Calculated properties

When F on C's site next to Si on C's site in 4H-SiC in P63mc (in its lowest form at each charge) is calculated with HSE06 (remark: it may have changed its form; not checked against measurements), the E_form(ε_biax = +2%) − E_form(ε_biax = 0), (001) plane, q = 0 is -794 meV.